Calculated properties

InGaZnO4 (amorphous, low density, 4.75 g/cm³), O atom (bonded to 1 In and 2 Ga; 2.99 Å from the defect) at an O vacancy (charge 0; the missing O was bonded to 1 In and 2 Ga; nearest metals In at 1.6 Å, Ga at 1.6 Å, Ga at 2.5 Å, Ga at 3.3 Å and Ga at 3.6 Å); HSE06 on r2SCAN geometries (remark: such values missed their lab check; a learned potential made the glass; includes a lasting rearrangement of the glass; the sign means little, as η is near 1); ¹⁷O quadrupolar coupling constant C_Q: 5.39 MHz